DFT results

Ir4Ga4Sn [P4mm], no spin; r2SCAN; atomic volume: 15.3 A^3/atom
BCl2(OMe), 150 °C; B3LYP-D3(BJ); transition-structure energy on the oxide substrate: 0.39 eV; reaction energy on the oxide surface: -0.62 eV
LaRe4Al8 [I4/mmm, no. 139]; PBE; net spin moment: 0.00 μB per atom
BaUO4 [R-3m]; r2SCAN; atomic volume: 15.0 A^3/atom
Ir3ZnB2 [P6/mmm, no. 191]; r2SCAN; atomic volume: 12.7 A^3/atom
Mg4Cu3Bi4 [P-4m2, no. 115]; r2SCAN; net spin moment: 0.00 μB per atom
BaSc2Ti3Ru4 [P4/nmm, no. 129], non-spin-polarized; r2SCAN; mass per unit volume: 5.89 g/cc; atomization energy per atom: 5.52 eV/atom; DOS at the Fermi level: 0.639 per eV per atom
LaPd2Ga [Pnma], (100) surface; r2SCAN; surface energy γ: 1.17 J m-2
Tb2Al3C3H2 [P6_3/mmc, no. 194]; r2SCAN; atomic volume: 12.2 A^3/atom
Rb3TlCl4 [Im-3m, no. 229]; r²SCAN+rVV10; mass per unit volume: 4.35 g/cc; formation energy ΔEcp relative to the most competing phases: 1 meV/atom; atomization energy per atom: 3.28 eV/atom
Ra3ScPo2S3(001) [P4/nmm, no. 129]; r²SCAN+rVV10; surface energy γ: 0.37 J m-2
NaNi2MnO6 [C2, no. 5]; r2SCAN; net spin moment: 0.00 μB per atom
cupric sulfide(0001) [P6_3mc, no. 186]; r2SCAN; surface energy γ: 0.57 J m-2
Sr4P6N12Se [I-43m]; r2SCAN; mass per unit volume: 3.72 g/cc; atomization energy per atom: 4.92 eV/atom
Ca2(PF6)2ClF [P-1]; r2SCAN; net spin moment: 0.00 μB per atom
Pd(111) at 60 °C with a lattice strain of −2%; RPBE energies in a Boltzmann average over cells with 0 to 3 CO; coverage of CO: 0.50 ML
zirconium in a silica zeolite of STF topology with 0 germanium atoms; our DFT code (rVV10); binding energy Eb of adsorbed H2O: 95.7 kJ/mol; binding energy Eb of adsorbed CH3CN: 121 kJ/mol; volumetric mass density: 1.74 g/cc; maximum free sphere diameter Df: 4.7 Å
Os(0001) surface under +2% strain at 25 °C and 100 Pa; RPBE (remark: counted from water less hydrogen); ΔE_O: -0.20 eV
ZnBeTe2 [Pmc21]; r²SCAN+rVV10; net spin moment: 0.00 μB per atom
DyNi2Ge2 [I4/mmm], (001) surface; PET-MAD (on structures that it relaxed, not DFT); MLIP activation barrier Ea for N2 dissociation from the gas phase at MLIP-optimized geometries: 0.69 eV; N2 dissociation barrier from the adsorbed state, with energies and relaxed structures from a machine-learned interatomic potential: 1.30 eV
K2PdAs2 [Cmcm]; HSE06; theoretical direct gap Eg^dir: 1.59 eV
low-pressure magnesium boronitride, H interstitial (H_i); the study of a defect in DD-RSH-CAM (on r²SCAN+rVV10's structures); DD-RSH-CAM donor level of Hi below the conduction band minimum: 0.51 eV; EA − E_VBM of the defect (DD-RSH-CAM): 3.04 eV; deepest defect level from the nearest band edge (DD-RSH-CAM): 0.51 eV
Zn2Ga2S5 [C2, no. 5]; r²SCAN+rVV10; atomic volume: 20.4 A^3/atom
RaBaPd2P2(100) [P2_1, no. 4]; r2SCAN; work function: 2.54 eV
CaNd2N2Se [P6_3/mmc, no. 194]; r2SCAN; bulk modulus: 98 GPa
cubic perovskite caesium magnesium fluoride; r2SCAN; mass per unit volume: 4.82 g/cc; formation energy ΔEcp relative to the most competing phases: 48 meV/atom; atomization energy per atom: 4.46 eV/atom
SnS containing 10^19.55 Na atoms/cm³, grown at 500 °C and anion richness 1 (0 = anion-poor, 1 = anion-rich); VASP (PBEsol with hybrid band edges) (remark: in holes, at the solubility limit); doping limit in cm⁻³ (log10): 20.23
HCC–Si(NH)–O–Si–OCH3 dimer on a surface strained by −1%; PBE; steric and strain contribution to the energy: 1.00 eV per dimer; E_ion: 3.40 eV
4H-SiC:Al ([Al] = 10^17.55 cm⁻³, growth temperature 1500 °C, anion share 0.8); HSE06 defect energies in mass action; log10 of the hole concentration in cm⁻³: 16.75; supersaturation (μ − μ_sat): -1.13 eV
HO–Si(NH)–O–Si–H dimers at +0.5% strain; PBE; steric and strain contribution to the energy: 0.65 eV per dimer; E_ion: 4.29 eV
LaGeBr [R-3m]; r²SCAN+rVV10; mass per unit volume: 5.52 g/cc; formation energy ΔEcp relative to the most competing phases: 58 meV/atom; atomization energy per atom: 4.74 eV/atom; DOS at the Fermi level: 0.36 per eV per atom
LiOH [P4/nmm]; r²SCAN+rVV10; net spin moment: 0.00 μB per atom